First-principles data

At the r2SCAN+rVV10 level, Sb₂SiSe₇ (space group P31m, No. 157) shows a net magnetic moment of 0.0 μB/atom.
According to DFT-r2SCAN, Ti4O3N2 (space group P4/nmm) has a volume of 10 Å³/atom.
According to r2SCAN+DMFT at 600 K with U = 6.1 eV and a fixed double counting, paramagnetic, BaSr₂Fe₄Ru₂Ge₆ (space group I4/mmm, No. 139) (u: 6.1, double counting: fixed, bands: r2scan, kelvin: 600) has a paramagnet's gap by DMFT of 0.0 eV, a paramagnet's largest lasting local moment along one axis by DMFT of 1.19 μB and a largest instantaneous local moment along one axis by DMFT of 2.09 μB.
At the DFT-r2SCAN level, BaZrNbSe₅ (space group P1̄, No. 2) shows a density of 5.08 g/cm³, an energy above competing phases of 35 meV/atom and a states at Fermi level of 0.11 per eV per atom.
According to DFT-r2SCAN, VMoC (space group P4/nmm) has a formation energy of -0.3 eV/atom.
At the DFT-r2SCAN level, Li₃Fe₄As₃P (space group P4mm, No. 99) shows a density of 4.67 g/cm³, an energy above competing phases of 62 meV/atom, a cohesive energy of 3.64 eV/atom and a states at Fermi level of 0.18 per eV per atom.
At the DFT-r2SCAN level, NaCa6Mn7Te14 (space group R-3) shows a density of 5.08 g/cm³, an energy above competing phases of 87 meV/atom, a cohesive energy of 3.53 eV/atom and a states at Fermi level of 0.24 per eV per atom.
According to DFT-PBEsol, the (101) surface plane of Ni₃Ga₂As (space group Pnma, No. 62) (ISPIN = 1) has a work function of 4.6 eV.